tetragonal (P42/nmc) ZrO₂ co-doped with Gd on 6.25% and Ga on 6.25% of the cation sites, with compensating vacancies on 3.12% of the O sites, stress-free, one quasi-random Zr28Gd2Ga2O62 cell
functional: r2SCAN+rVV10
remark: not checked against measurements; 4f levels left out
theoretical band gap (counting any defect levels): 4.38 eV

gaseous TeCl3, name: tellurium trichloride
functional: ωB97X-D3(BJ)
Hirshfeld charge on the Te atom: 0.51 e
least positive Hirshfeld charge on one Cl atom: -0.22 e
most positive Hirshfeld charge on one Cl atom: -0.08 e
Hirshfeld spin population on the Te atom: 0.62
lowest Hirshfeld spin population on one Cl atom: 0.06
highest Hirshfeld spin population on one Cl atom: 0.16

tetragonal TaP (I4₁md, tetragonal), freestanding NW (wire axis ∥ [110], D = 0.77 nm), 14 atoms per repeat, as Ta7P7
functional: RPBE on rescaled r2SCAN geometries
remark: partly reconstructed from the ideal cut
density of states at the Fermi level: 0.554 states/(eV atom)

aqueous Si-O hydrolysis of low-k OSG (cluster model Si(OSiH₃)(CH₃)₂-OSiH₃), 3 further explicit waters, in pure water, associative path
functional: ωB97M-V/SMD//B3LYP-D4
remark: this method missed its lab check
gas-phase electronic part of the Gibbs energy barrier at 25 °C: 71.1 kJ/mol
continuum solvation part of the Gibbs energy barrier at 25 °C: -5.2 kJ/mol
zero-point part of the Gibbs energy barrier at 25 °C: 11.8 kJ/mol
thermal enthalpy part of the Gibbs energy barrier at 25 °C: -4.5 kJ/mol
entropic (-TΔS) part of the Gibbs energy barrier at 25 °C: 56.1 kJ/mol